Simulation summary

CaAu3SnGe (P-6m2) by N12-SX -> calculated band gap Eg 0.00 eV
Ca₃La₄O₉ (R32, No. 155) by LDA -> calculated band gap Eg 3.12 eV
CsIF₆ (R-3, No. 148), +2% (10-10) biaxial strain, out-of-plane dimension fixed by GW (G0W0@HSE06) -> calculated band gap Eg 7.48 eV
PdAuZn (I4mm, No. 107), (001) in-plane biaxial strain of +1.5% by MS-PBEl -> calculated band gap Eg 0.00 eV